Within r2SCAN+rVV10 shifted to the HSE06 gap, C2H5LiS (space group P21/c, #14) is found to have a principal index of refraction at λ = 589 nm with vibration direction 46° from c of 1.67, a refractive index for 589 nm light polarised parallel to the b-axis of 1.73 and a refractive index at 589 nm for light polarized at 33° to a of 1.74.
Within r2SCAN shifted to the HSE06 gap, CeClF3 (space group C2/m, #12) is found to have a refractive index for 589 nm light polarised parallel to the b-axis of 1.86, a principal index of refraction at λ = 589 nm with vibration direction 7° from c of 2.04 and a n (λ = 589 nm, E nearly ⊥ bc) of 2.42.
Within r2SCAN+rVV10 shifted to the HSE06 gap, C14H26N4O10 (space group P-1, #2) is found to have a principal refractive index at 589 nm (31° from b) of 1.58, a refractive index at 589 nm for light polarized at 24° to a of 1.73 and a refractive index (589 nm, nearly ⊥ ab plane) of 1.77.
Within r2SCAN shifted to the HSE06 gap, CuInTiS3 (space group P21/m, #11) is found to have a refractive index at 589 nm for light polarized at 45° to a of 3.85, a principal index of refraction at λ = 589 nm with vibration direction 23° from c of 4.03 and a refractive index for 589 nm light polarised parallel to the b-axis of 4.02.
Within r2SCAN+rVV10 shifted to the HSE06 gap, C16H17IN2O3 (space group P-1, #2) is found to have a refractive index at 589 nm for light polarized at 22° to a of 1.54, a principal index of refraction at λ = 589 nm with vibration direction 49° from c of 1.90 and a principal refractive index at 589 nm (30° from b) of 2.02.
Rb2GeF4 (space group Cmcm) was studied in r2SCAN shifted to the HSE06 gap, where its refractive index n along [100] at λ = 589 nm equals 1.53, its refractive index for 589 nm light polarised parallel to the b-axis equals 1.51 and its refractive index n in the crystallographic c direction at λ = 589 nm equals 1.67.
CsVHP3O10 (space group C2/c) was studied in r2SCAN+U shifted to the HSE06 gap, where its refractive index at 589 nm for light polarized at 10° to a equals 1.59, its principal index of refraction at λ = 589 nm with vibration direction 10° from c equals 1.63 and its refractive index for 589 nm light polarised parallel to the b-axis equals 1.63.
C11H18F3NO3 (space group P21/m, #11) was studied in r2SCAN+rVV10 shifted to the HSE06 gap, where its refractive index for 589 nm light polarised parallel to the b-axis equals 1.51, its refractive index at 589 nm for light polarized at 35° to a equals 1.52 and its principal index of refraction at λ = 589 nm with vibration direction 25° from c equals 1.59.